Computed values

We ran r2SCAN+U on Rb3Li2Mn3O8 (P2, No. 3) and found that its formation enthalpy is -1.76 eV/atom.
When CrB-type strontium monogermanide is calculated with DFT-r2SCAN, the calculated band gap is 0.00 eV.
When GdIr6B3 (P-6, No. 174) is calculated with DFT-r2SCAN, the formation enthalpy is -0.43 eV/atom.
When TiCl2F2 (C2/m, No. 12) is calculated with r2SCAN+rVV10, the calculated band gap is 2.83 eV.
When Na2ZnIn2S5 (C2/m, No. 12) is calculated with r2SCAN+rVV10, the total magnetic moment per atom is 0.00 μB/atom.
When KCu2F6 (I41/amd) is calculated with DFT-r2SCAN, the spin polarisation of the current along its most favourable direction is 98 %, the max. AM spin splitting is 0.53 eV, the avg. altermagnetic splitting ΔE_avg is 0.179 eV and the energy gain of the most stable altermagnetic configuration over the lowest non-altermagnetic one is 13.0 meV per magnetic atom.
When Cs2NaAuBr6 (I4/mmm) is calculated with HSEsol, the calculated band gap is 1.66 eV.
We ran r2SCAN linear response, Monte Carlo on PbFe2Se4 (I422) (transition: Néel) and found that its linear-response Néel temperature TN is 573 K.